DFT results

- NbI$_{4}$ (Cmc2$_{1}$, no. 36): r2SCAN+rVV10 shifted to the HSE06 gap static refractive index n(0) 2.93, high-frequency dielectric constant ε$_{∞}$ 8.60, index of refraction n for 589 nm light 3.85, Δn (long-wavelength limit) 0.074, Δn(589 nm) 0.916, absorption threshold for vertical transitions at α = 1 μm⁻¹ 1.41 eV
- LaAs$_{3}$S$_{6}$ (P2$_{1}$/m, no. 11): r2SCAN+rVV10 shifted to the HSE06 gap static refractive index n(0) 3.09, high-frequency dielectric constant ε$_{∞}$ 9.56, index of refraction n for 589 nm light 3.64, Δn (long-wavelength limit) 0.539, Δn(589 nm) 1.054, absorption threshold for vertical transitions at α = 1 μm⁻¹ 1.68 eV